| Formula | System | Functional | Remark | Segregation energy ΔE$_{seg}$ from a bulk Cu substitutional site (negative if bound) [eV] |
|---|---|---|---|---|
| Mn solute at the Σ9(114)[1$\bar{1}$0] STGB in fcc Cu | substituting for Cu 1.0 Å from the boundary plane, one solute atom per 1.08 nm² | r²SCAN | this method missed its lab check | -0.02 |
| interfacial Si in the Cu(111)/Ta-TaN(0001) coincidence interface (Ta-terminated TaN, WC structure type) | most stable interstitial site, one solute atom per 0.66 nm², matched at 4:3 surface cells, rotated by 30°, TaN strained by -0.6% and -0.6% | r²SCAN | not checked against measurements; an idealized interface, with no sites tried inside the TaN | 0.16 |